According to DFT (PBEsol), O substituting for Cl (site 1 of 3) in CsCaMnCl6 (space group C2) (1 in 18) has a net spin moment of the cell of 11 μB and a largest spin moment on one atom of 3.565 μB.

At the r2SCAN meta-GGA level, Cu substituting for Zn in CsAuZnTe2 (space group C2/m) (1 in 6) shows a net spin moment of the cell of 1 μB and a largest spin moment on one atom of 0.201 μB.

According to r2SCAN meta-GGA, vanadium on the hafnium site (site 1 of 2) in Hf3ZrO8 (space group C2/m) (1-in-12 replacement) has a net spin moment of the cell of 1 μB and a largest spin moment on one atom of 0.883 μB.

At the r2SCAN meta-GGA level, S substituting for O (4-fold site) in M-type GdTaO4 (space group C2/c) (1 in 16) shows a net spin moment of the cell of 28 μB and a largest spin moment on one atom of 6.752 μB.

At the TASK level, Sc substituting for Sr in Ruddlesden-Popper Sr2TiO4 (space group I4/mmm) (1 in 10) (remark: doubtful) shows a net spin moment of the cell of 0.111 μB and a largest spin moment on one atom of 0.023 μB.

According to M06-SX, Si substituting for Al (9-fold site) in RuAl3 (space group P42/mnm) (1 in 24) (remark: doubtful) has a net spin moment of the cell of 0.000 μB and a largest spin moment on one atom of 0.000 μB.

At the r2SCAN meta-GGA level, calcium on the lanthanum site (Ca_La) in La3YO6 (space group R-3) (1-in-12 replacement) shows a net spin moment of the cell of 1 μB and a largest spin moment on one atom of 0.107 μB.

According to r2SCAN meta-GGA, Ag substituting for Mg in MgZnSiO4 (space group Pmc21) (1 in 4) has a net spin moment of the cell of 1 μB and a largest spin moment on one atom of 0.412 μB.

According to DFT (PBEsol), the neutral rubidium vacancy (V_Rb) in Rb2CdNiF6 (space group Fm-3m) (supercell size: 30 atoms) (remark: not the ground state) has a net spin moment of the cell of 7 μB and a largest spin moment on one atom of 1.851 μB.

According to DFT-LDA, a neutral H interstitial in AgCN4H4 (space group P-1) (40-atom cell) has a net spin moment of the cell of 1 μB.

According to mBEEF, titanium on the aluminum site (Ti_Al) (site 1 of 2) in InYAl2N4 (space group P3m1) (at a (0001) biaxial strain of +3% (ordered structure's axes), site fraction 1/8) (remark: doubtful: the moment doesn't fit the electron count, so bands are partly filled on this k-mesh) has a net spin moment of the cell of 0.655 μB and a largest spin moment on one atom of 0.332 μB.

According to r2SCAN+D3(BJ)-ATM, palladium on the aluminum site (Pd_Al) in chalcopyrite AgAlS2 (1-in-8 replacement) has a net spin moment of the cell of 3 μB and a largest spin moment on one atom of 1.013 μB.

According to DFT (PBEsol), bismuth on the cadmium site (Bi_Cd) (next to 4 Se) in MgCd4S3Se2 (space group Cm) (1-in-12 replacement) (remark: doubtful) has a net spin moment of the cell of 0.212 μB and a largest spin moment on one atom of 0.032 μB.

At the LMBJ level, Si substituting for As in Cs2Al2As2O9 (space group P-1) (1 in 4) shows a net spin moment of the cell of 1 μB and a largest spin moment on one atom of 0.772 μB.

At the r2SCAN+rVV10 level, Al substituting for S (site 2 of 3) in TiS3 (space group P21/m) (1 in 24) (remark: doubtful) shows a net spin moment of the cell of 0.999 μB and a largest spin moment on one atom of 0.267 μB.

According to AM05, a neutral Y vacancy in NaYTl2Cl6 (space group R-3) (40-atom cell) has a net spin moment of the cell of 0.999 μB and a largest spin moment on one atom of 0.279 μB.

At the DFT (PBEsol) level, cobalt on the aluminum site (Co_Al) in RuAl2 (space group I4/mmm) (1-in-32 replacement) (remark: doubtful: the moment doesn't fit the electron count, so bands are partly filled on this k-mesh) shows a net spin moment of the cell of 0.627 μB and a largest spin moment on one atom of 0.836 μB.

According to rVV10, bismuth on the niobium site (Bi_Nb) (site 1 of 2) in ZrNb2MoS8 (space group P3m1) (1-in-6 replacement) (remark: doubtful) has a net spin moment of the cell of 1.62 μB.

According to r2SCAN+D3(BJ), N substituting for S (site 2 of 7) in Pt3SnSeS7 (space group P1) (1 in 28) has a net spin moment of the cell of 1 μB and a largest spin moment on one atom of 0.718 μB.

According to DFT (PBEsol), the neutral hydrogen vacancy (V_H) in KCrC4H4O10 (space group C2/m) (supercell size: 40 atoms) has a net spin moment of the cell of 5 μB and a largest spin moment on one atom of 2.408 μB.

At the DFT (PBEsol) level, tin on the arsenic site (Sn_As) (site 2 of 2) in In3N2As (space group P3m1) (1-in-6 replacement) (remark: doubtful) shows a net spin moment of the cell of 0.485 μB and a largest spin moment on one atom of 0.081 μB.

According to DFT-LDA, the neutral bismuth vacancy (V_Bi) (site 3 of 4) in CdGa4Bi4S (space group Cm) (supercell size: 30 atoms) (remark: doubtful) has a net spin moment of the cell of 0.005 μB and a largest spin moment on one atom of 0.001 μB.

At the MS1 level, the neutral indium vacancy (V_In) (site 3 of 6) in In6N4PAs (space group P3m1) (supercell size: 36 atoms) (remark: doubtful) shows a net spin moment of the cell of 0.375 μB and a largest spin moment on one atom of 0.064 μB.

At the r2SCAN meta-GGA level, a neutral Al vacancy (site 1 of 5) in AlN (space group R3m) (70-atom cell) shows a net spin moment of the cell of 3 μB and a largest spin moment on one atom of 0.530 μB.